Task: estimate the DFT-r2SCAN result for Ba₃MgRh₂O₉ in #194.
Answer: magnetic moment 0.00 μ_B/atom

Q: What does r2SCAN+rVV10 give for KRuBr6 in F-43m?
A: The magnetic moment is 0.00 μ_B/atom.